formula; case; functional; surface preparation energy (distortion to the adsorption geometry) [eV]; adsorbate contribution to the deformation energy [eV]; adsorbate-slab interaction energy, excluding deformation energies [eV]; nonlocal dispersion contribution to the adsorption energy [eV]
SF6 on α-cristobalite SiO2 (101) with 4.9 CH3 groups bonded to Si per square nanometre; molecular adsorption, coverage 0.61 nm⁻²; r²SCAN+rVV10; 0.00; 0.00; -0.22; -0.17